DFT results

monoclinic zirconia, Al<sub>Zr</sub>–Sc<sub>Zr</sub> pair, charge -1, spin 1/2, about C1 symmetry, nucleus: O with 3 Zr at 2.05 to 2.19 Å, 2.77 Å from the atom with the most spin by r²SCAN on HSE06 geometries (remark: this charge is never the stable one) => ¹⁷O quadrupole coupling constant 0.95 MHz, Voronoi spin population of the atom 0.045 electrons
α-alumina [R-3c, no. 167], Zn<sub>Al</sub>–H<sub>i</sub> pair, charge +1, spin 1/2, about C1 symmetry, nucleus: O with 4 Al at 1.88 to 2.04 Å, 2.45 Å from the atom with the most spin by r²SCAN on HSE06 geometries => ¹⁷O quadrupole coupling constant -1.35 MHz, Voronoi spin population of the atom 0.179 electrons